Computed values

With DFT-HSE06, we obtain for a neutral W antisite on the Ti site in Ti$_2$WIn (P4/mmm) (32-atom simulation cell) a density of states within about 0.4 eV of the Fermi level of 0.433 states/eV per atom.
With SOGGA11, we obtain for CoAgCu (P2/m) a density of states within about 0.4 eV of the Fermi level of 0.908 states/eV per atom, a spin polarisation near the Fermi level of -61.33 % and a largest spin moment on one atom of 1.678 μB.